DFT results

Formula, Space group, System, Method, Remark, Result
trigonal Mg₃IrCu₂, "P-3m1, No. 164", "iron at the copper position (site 3 of 3), 1/12 substitution", LDA, doubtful, density of states N(E) averaged over approximately E_F ± 0.4 eV 0.423 states/eV per atom
orthorhombic Mg₂CdZn₂Se₅, "Imm2, No. 44", "(100) surface, 8.2 Å thick layer", HSE06, -, surface energy σ 0.38 J/m2
Cu2SnCl6, R-3, "sheet, 2 layers", PET-OMat-S+D3(BJ) (machine-learned potential), -, cleavage energy E_cl 0.29 J/m2
hexagonal W₂N₃, "P6₃/mmc, No. 194", -, rVV10, -, density of states N(E) averaged over approximately E_F ± 0.2 eV 0.405 states/eV per atom
monoclinic SrPb₂B₃P₃O₁₅, "C2, No. 5", -, r²SCAN, -, theoretical E_g 5.35 eV
hexagonal Ca₅ZnPb₃, "P6₃/mcm, No. 193", "(10-10) surface, 8.1 Å thick layer", r²SCAN, -, mean nearest-neighbour distance 3.207 Å; film thickness measured between the outermost atomic centers 6.259 Å; shortest nearest-neighbor distance 3.106 Å
orthorhombic Ga₂Al₃As₃Sb₂, "Imm2, No. 44", -, HLE17, -, theoretical E_g 0.91 eV
tetragonal Ta₅W₄Zn, "P4/mmm, No. 123", "(101) surface, 9.5 Å thick layer", HSE06, -, theoretical E_g 0.00 eV